{"formula": "a-SiO₂ surface at a coverage of 4.1 OH/nm²", "case": "band of the O-H stretch of weakly hydrogen-bonded OH bonded to Si (one mode per cell) at the reacting site after the step O-H* + O-Ru(EtCp)* → (O)2Ru* + EtCpH (earlier: Ru(EtCp)(dmpd) binds at O-H and loses dmpd as Hdmpd; dmpd = 2,4-dimethylpentadienyl), in-plane cell area of 1.5 nm²", "xc": "rev-vdW-DF2", "remark": "not checked against measurements; one small patch, and a learned potential made the glass; the product may have lower forms", "infrared intensity (per cell, field normal to the surface) [km/mol]": 51}